Calculated properties

Compound & Space group & Case & Method & Remark & Maximum zone-center phonon frequency (no LO-TO splitting) [cm⁻¹] \\
\hline
Au$_{2}$In & Cmcm & - & HSE06 & without LO-TO splitting & 139 \\
SiTe2 & Ibam & +0.75% biaxial strain in the (001) plane & vdW-DF-cx & without LO-TO splitting & 394 \\
B$_{3}$P$_{2}$Sb & P$\bar{4}$m2 & - & HSE06 & without LO-TO splitting & 783 \\
FeAu$_{2}$Sb & I4/mmm & - & PBEsol & not the ground state; without LO-TO splitting & 141 \\